crystal	space group	system	theory	remark	result
reaction [MoO(OH)3(H2O)] + C3H4O4 ⇌ [MoO(C3H2O4)(OH)(H2O)2] + H2O in aqueous solution	-	ligand, in any protonation state: malonate	r2SCAN-D4/SMD//B3LYP-D4 with 12 explicit outer waters	not checked against measurements, and ωB97M-V/SMD's mean absolute error on binding constants is 2.5 log units	decadic logarithm of K_eq at 25 °C 4.7
amorphous In-Ga-O with In:Ga = 3:1	-	O atom (of those within 4 Å) whose 1s level changes most at an O vacancy holding one H (charge -1; with two electrons trapped on metals)	LAK ΔSCF on r2SCAN geometries	not checked against measurements; a learned potential made the glass; without the cell's charged background, about 0.2 eV higher per unit of positive charge; most sites may ionize in a larger cell; some sites aren't minima in HSE06; some sites include a lasting rearrangement of the glass; most sites are probably less stable than at charge +1	mean O 1s core-level binding-energy shift over 18 sites (relative to the O mean in the defect-free film) -0.30 eV; O 1s BE shift vs. the defect-free film's O mean (lowest of 18 sites) -0.90 eV; maximum ΔE_B(O 1s) over 18 sites, referenced to the mean for O in the defect-free film 0.51 eV; O 1s core-level binding energy shift relative to the O average in the defect-free film, averaged over the 5 sites bonded to 2 In and 1 Ga -0.12 eV; O 1s BE shift vs. the defect-free film's O mean (average of the 7 sites with 3 In as bonded neighbors) -0.66 eV; O 1s core-level binding energy shift relative to the O average in the defect-free film, averaged over the 3 sites bonded to 3 In and 1 Ga -0.08 eV
wurtzite GaN	#186	H interstitial next to a P-for-N substitution, total magnetic moment 1 μB for q = 0 and 0 μB for q = -1, metastable configuration at q = 0	HSE	one charge is never the lowest (negative U); such energies were too low in their lab check	vertical luminescence energy for conduction-band electron capture, initial defect charge 0 0.52 eV; Franck-Condon photoionization energy for electron release from charge -1 2.10 eV; photon energy of vertical emission on hole capture at charge -1, if radiative 1.11 eV; vertical valence-band-to-defect transition energy, initial charge 0 2.69 eV
Ga dangling-bond site backed by three N and substituted with Ge, near the interface of SiO2 on the polar orientations of GaN	-	0.6 Å from the SiO2/Ga-face GaN(0001) interface (interface 1), on the GaN side	HISS	one site in one model; shallow levels aren't counted; the defect moves or rebonds away from this site; the carrier is trapped on other atoms nearby	q(E_F = E_VBM), GaN 2 e; q (E_F at GaN CBM) -1 e
gas-phase ScBr3···SiH2Cl2 adduct formed prior to ligand exchange to ScHBr2 and SiHBrCl2	-	S = 0	r2SCAN-D4//ωB97X-D3(BJ)	not checked against measurements	enthalpy minus the summed enthalpies of the isolated reactants, all at 298 K -65.8 kJ/mol
ordered AlSb0.75As0.25	#215	F-for-As substitution, ordered alloy	DD-RSH-CAM	a charge may not be stable; spin-orbit coupling matters here, and is left out	(0/2-) level relative to the valence band maximum 1.20 eV; (0/2-) level's depth below the conduction band minimum 0.28 eV
ordered Mg0.125Zn0.875Se	#216	As interstitial, ordered alloy	DD-RSH-CAM	a lower state may be missing; a further charge may be stable; this method missed its lab check	minimum stable charge state -1 e
Ta4N5	I4/m	Mg on Ta's site, rich limits set by the pure elements or spontaneous vacancies, ignoring other compounds	PBEsol on r2SCAN geometries	not checked against measurements	defect formation energy of dissolved Mg, Ta-rich chemical potentials, bulk Mg reference 0.62 eV; defect formation energy of dissolved Mg, N-rich chemical potentials, bulk Mg reference -2.22 eV